{"formula": "CsK5S6", "sg": "Amm2", "xc": "TPSS", "remark": "doubtful: it includes the strain energy of another functional's geometry", "formation energy referenced to the P-62m phases of KS and CsS [meV per atom]": 6.38}